Formula & Space group & System & Method & Remark & Result \\
\hline
C40 CrSi2 & P6222 & (10-10) surface, ending in half a plane of Cr over 2 Si & DFT-r2SCAN & - & isotropic surface stress f (tensile positive) 3.3 N/m \\
Ca$_{2}$ClO$_{4}$V & Pbcm & Li$_{\mathrm{Ca}}$ defect, crystallographic site 4d, (x, y, z) = (0.36, 0.53, 0.25) & r2SCAN with HSE06 band edges & further charges may be stable & 0–0 transition energy for electron capture starting from charge state 0 3.38 eV; relaxation energy E$_{rel}$ (electron capture, initial charge 0) 1.48 eV; mean phonon energy of the q → q − 1 electron-capture transition with q = 0 34 meV; HR factor S, lower limit (e⁻ capture, charge state 0) 43.0; classical nonradiative multiphonon (NMP) barrier for electron capture in charge state 0 0.61 eV; emission maximum assuming radiative electron capture by a center of charge 0 1.90 eV \\